Simulation summary

| Formula | Case | Theory | Remark | Result |
|---|---|---|---|---|
| transformation of H2O plus GeF(OH)(GeH3)2 into GeH4 plus GeF(OH)2(GeH3) under aqueous conditions | solutes in molecular (undissociated) form, 1 M in pure water, implicit solvation only | ωB97M-V/C-PCM//B3LYP-D4 | checked against only a few measurements | Gibbs free energy of reaction at 25 °C -25.9 kJ mol⁻¹ |
| aqueous reaction HF + SiF3(C(SiH3)3) → SiF4 + SiH3(CH(SiH3)2) | solutes in molecular (undissociated) form, 1 M in pure water, implicit solvation only | ωB97M-V/SMD//B3LYP-D4 | checked against only a few measurements; the continuum hydrates HF too weakly | Gibbs free energy of reaction at 25 °C -94.0 kJ mol⁻¹; electronic reaction energy -81.8 kJ mol⁻¹ |
| reaction HF + SiF3(OHf(OH)3) → SiF4 + Hf(OH)4 in aqueous solution | solutes in molecular (undissociated) form, 1 M in pure water, implicit solvation only | ωB97M-V/SMD//B3LYP-D4 | checked against only a few measurements; the continuum hydrates HF too weakly | Gibbs free energy of reaction at 25 °C 16.9 kJ mol⁻¹; electronic reaction energy 28.8 kJ mol⁻¹ |
| the aqueous reaction H2O2 + HfF3(NH2) → NH3 + HfF3(OOH) | undissociated molecules at 1 mol/L in pure water, no explicit solvent | DLPNO-CCSD(T)/CBS//B3LYP-D4 plus ωB97M-V/SMD solvation | checked against only a few measurements | Gibbs free energy of reaction at 25 °C -78.4 kJ mol⁻¹ |